First-principles data

ordered CaSn₀.₅Si₀.₅P₂ [I4̄] by GLLB-SC => mean electron effective mass 1.23 m_e